Within DD-PBE0 on HSE06 geometries, Lu on Hf's site next to Si on Hf's site in monoclinic HfO2 (space group P21/c) (charge 0, spin 1/2, about C1 symmetry, nucleus: Hf with 7 O at 2.05 to 2.23 Å, 2.16 Å from the atom with the most spin) (remark: a lower, rearranged state exists; the isotropic part lacks core polarization) is found to have an isotropic hyperfine coupling constant of ¹⁷⁷Hf of -9.05 MHz and a ¹⁷⁷Hf dipolar HFC A_dip (A∥ = A_iso + 2A_dip) of -0.45 MHz.